Calculated properties

When substitutional cobalt on the boron site in BN (space group F-43m, No. 216) (charge 0, spin 1, about Cs symmetry, nucleus: Co with 4 N at 1.77 to 1.79 Å, part of the defect and with the most spin) is calculated with PBEsol on HSE06 geometries (remark: not checked against measurements; the sign means little, as η is near 1), the e²Qq/h (⁵⁹Co) is -30.6 MHz.